Simulation summary

We ran DFT-r2SCAN on the V_Rh× defect (site 2 of 4) in Ir₃Rh₅ in Pmm2 (32-atom cell) and found that its mean outward NN displacement Δr around the defect is -0.034 Å and its maximum change in position of a host atom is 0.048 Å.
When the V_Ni× defect (site 3 of 3) in Ni₃O₆Pt in R3 (40-atom cell) is calculated with DFT-r2SCAN, the mean outward NN displacement Δr around the defect is 0.054 Å and the maximum change in position of a host atom is 0.108 Å.
We ran DFT-PBEsol on the Ge_Se× defect in Ge₄SSeTe₂ in R3m (32-atom cell) and found that its mean outward NN displacement Δr around the defect is -0.126 Å and its maximum change in position of a host atom is 0.136 Å.
When a neutral Al-on-Pt antisite (next to 1 Al, 2 Ge, 4 Pt and 4 Sc) in Sc2Pt4AlGe in Amm2 (24-atom cell) is calculated with DFT-r2SCAN, the mean outward NN displacement Δr around the defect is -0.024 Å and the maximum change in position of a host atom is 0.375 Å.
When a neutral Ga-on-Pt antisite in BaPtGa3 in I4mm (25-atom cell) is calculated with DFT-r2SCAN, the mean outward NN displacement Δr around the defect is 0.076 Å and the maximum change in position of a host atom is 0.165 Å.
When the Zn_Ga× defect (next to 2 N) in Ga₂N₈Si₃Zn₃ in Cmm2 (32-atom cell) is calculated with DFT-r2SCAN, the mean outward NN displacement Δr around the defect is 0.047 Å and the maximum change in position of a host atom is 0.063 Å.
We ran DFT-r2SCAN on the V_Zn× defect in Al₃Sc₂Zn in Pmm2 (36-atom cell) and found that its mean outward NN displacement Δr around the defect is -0.097 Å and its maximum change in position of a host atom is 0.197 Å.
When the V_O× defect (site 5 of 6) in CuMg₂O₆Te in P1 (30-atom cell) is calculated with DFT-r2SCAN, the mean outward NN displacement Δr around the defect is 0.078 Å and the maximum change in position of a host atom is 0.183 Å.
When the V_Te× defect (site 3 of 5) in Ge₄SeSn₂Te₅ in Pm (24-atom cell) is calculated with DFT-r2SCAN, the mean outward NN displacement Δr around the defect is -0.155 Å and the maximum change in position of a host atom is 1.628 Å.
When the V_O× defect in BiOS₂Te in P4/nmm (40-atom cell) is calculated with DFT-r2SCAN, the mean outward NN displacement Δr around the defect is -0.007 Å and the maximum change in position of a host atom is 0.105 Å.
When a neutral Ga vacancy (12-fold site) in BaNi4Ga6 in P-6m2 (33-atom cell) is calculated with DFT-r2SCAN, the mean outward NN displacement Δr around the defect is -0.025 Å and the maximum change in position of a host atom is 0.224 Å.
When the V_Ta× defect in Ir₅TaW₄ in P4/mmm (40-atom cell) is calculated with DFT-r2SCAN, the mean outward NN displacement Δr around the defect is -0.042 Å and the maximum change in position of a host atom is 0.118 Å.